Computed values

Formula & Symmetry & Theory & Calculated density [g/cm^3] & ΔE vs. competing phases [meV/atom] & Energy of cohesion [eV per atom] & DOS at the Fermi level [per eV per atom] \\
\hline
CeSbSe & No. 129 & r2SCAN+rVV10 & 6.99 & -112 & 4.94 & 0.30 \\